Compound & Theory & Remark & Result \\
\hline
CdCl2/WSe2 vdW heterojunction & r2SCAN+rVV10 with HSE06 band edges & this method failed a lab check: barrier for holes & VBO (WSe2 relative to CdCl2) 3.70 eV \\
rhombohedral InSe (0001)/Si (111), coincidence cell 2 & r2SCAN+rVV10 with HSE06 band edges & - & VBO (InSe relative to Si) 0.512 eV; CBO (InSe relative to Si) 0.520 eV \\
P63/mmc Ta4AlC3(0001) on R-3c AlF3(0001) & r2SCAN+rVV10 & - & minimum distance across the interface d_min 1.78 angstrom; interface dipole -2.14 eV \\
GaAs (110)/SrTa2O6 (100) & r2SCAN+rVV10 with HSE06 band edges & - & VBO (GaAs relative to SrTa2O6) 4.40 eV; CBO (GaAs relative to SrTa2O6) 0.905 eV \\
Ga4GeO8 (001)/monoclinic Ga2O3 (100) & r2SCAN+rVV10 with HSE06 band edges & - & VBO (Ga4GeO8 relative to Ga2O3) -0.258 eV; CBO (Ga4GeO8 relative to Ga2O3) -0.178 eV \\
rhombohedral GeTe (11-20) deposited on t-HfO2 (100), coincidence cell 3 & r2SCAN+rVV10 & - & W_sep 0.711 J m-2; minimum distance across the interface d_min 1.89 angstrom; interface dipole 1.34 eV \\
FeAl6 (111) deposited on Na3OCl (100), coincidence cell 2 & r2SCAN+rVV10 & this method failed a lab check: work of separation & W_sep 1.49 J m-2 \\
Pt (111) deposited on LaMg2 (111), coincidence cell 2 & r2SCAN+rVV10 & - & W_sep 4.45 J m-2; minimum distance across the interface d_min 2.60 angstrom; contact potential across the interface 2.67 eV \\